Simulation summary

formula	symmetry	system	theory	remark	surface formation energy [J m-2]
tetragonal Hf4ZnSi (100)	I422	film 9.9 angstroms in thickness	PET-OMAD-S (machine-learned potential)	-	2.26
LaMnAs	P4/nmm	(100) surface, 4.0 Å film	PBE	doubtful: it includes the strain energy of another functional's geometry	1.05
tetragonal PtNiSi2 (110)	P4mm	film 9.2 angstroms in thickness	SevenNet-l3i5 (machine-learned potential)	-	0.78
monoclinic iron arsenide sulfide (001)	P21/c	film 7.8 angstroms in thickness	PET-MAD-S 1.6 (machine-learned potential)	-	1.17
orthorhombic In3PAs2 (100)	Imm2	film 8.5 angstroms in thickness	SCAN	doubtful: it includes the strain energy of another functional's geometry	0.60
monoclinic RuCoAl2 (001)	P21	film 9.3 angstroms in thickness	LDA	-	2.62
orthorhombic CoNi2Si6 (100)	Immm	film 7.6 angstroms in thickness	PBEsol	-	1.63
orthorhombic TiSnO4 (010)	Cmmm	film 13.3 angstroms in thickness	rigid-ion Morse (force field)	-	1.80